{"compound": "α-cristobalite SiO2(101) with 4.9 single silanols per nm²", "system": "etch step (*NH)SiF(CH3)2 + HF(g) + NH3(g) → *NH2 + NH3(g) + SiF2(CH3)2(g) (HF breaking the last Si-N back bond, with NH3 as the proton's relay), 1.63 nm² cell", "method": "HSE06-D3(BJ)//r2SCAN+rVV10 with a ωB97M-V cluster correction", "remark": "not checked against measurements; a proton is already shared or passed in the adsorbed state", "combined adsorption energy E_ads of both molecules in the pre-reaction complex (negative if favourable) [eV]": -1.48}
{"compound": "a-Si3N4 (NH2 areal density = 4.3 nm⁻², NH areal density = 4.3 nm⁻²)", "system": "etch step (*N)2(*NH)Si(NH2) + HF(g) + H2O(g) → (*N)2SiF(NH2)···*NH2 + H2O(g) (HF adding across the Si-N back bond (to *NH), with H2O as the proton's relay), Si with initial-state bonds to N at 1.71, 1.71, 1.81 and 1.85 Å, in a 1.16 nm² cell", "method": "rev-vdW-DF2//r2SCAN+rVV10", "remark": "not checked against measurements; one patch of a glass that a learned potential made; one site of one small amorphous model; the surface is metastable, as it has a lower form", "combined adsorption energy E_ads of both molecules in the pre-reaction complex (negative if favourable) [eV]": -1.68}